AgCu5 (space group Cmmm) by PET-OMAD-S (machine-learned potential) (remark: without LO-TO splitting) → maximum zone-center phonon frequency (no LO-TO splitting) 237 1/cm
HfV2P (space group Cmcm), neutral P vacancy, 24-atom cell, from the pure elements by GGA-PBEsol → formation enthalpy 5.62 eV
ScInTe2 (space group R3m), neutral H in an interstitial position, 28-atom cell, from the pure elements by MACE-MPA-0 (machine-learned potential) → formation enthalpy 0.45 eV
MgY2GeO6 (space group R-3), neutral Ge-on-Mg antisite defect, 40-atom cell, from the pure elements by GGA-PBEsol → formation enthalpy 4.97 eV
AgCd2TlS4 (space group I-42m) by MACE-MPA-0 (machine-learned potential) → volume per atom 26.4 Å³ per atom
Ru2Rh9Pt (space group P4/mmm) by r2SCAN+D3(BJ) → density of states N(E) averaged over approximately E_F ± 0.4 eV 1.162 states/eV per atom
W2S3Te, sheet by HISS (remark: doubtful) → electron affinity (EA) 4.16 eV
(100)-oriented MgInAl surface (space group P4/nmm), 6.2 Å film by r²SCAN (remark: doubtful) → work function φ 3.92 eV